Computed values

When Pd16Sr3O32 (space group P-1) is calculated with DFT-r2SCAN, the average atomic basin volume of strontium from Bader analysis is 19.1 Å³, the average atomic basin volume of palladium from Bader analysis is 11.4 Å³ and the average atomic basin volume of oxygen from Bader analysis is 11.6 Å³.

We ran DFT-r2SCAN on Tl2Sr4N (space group I41/amd) and found that its average atomic basin volume of strontium from Bader analysis is 21.9 Å³, its average atomic basin volume of thallium from Bader analysis is 50.5 Å³ and its average atomic basin volume of nitrogen from Bader analysis is 21.2 Å³.